DFT results

| Formula | Space group | System | Method | Result |
|---|---|---|---|---|
| ordered Sc0.5In0.5N | #166 | +3% uniaxial strain parallel to [0001] | DFT (r2SCAN) | volume 12.2 Å³ per atom |
| TaTiS2Se2 | C2/m | - | DFT-LDA | density of states within about 0.2 eV of the Fermi level 0.436 states/eV per atom |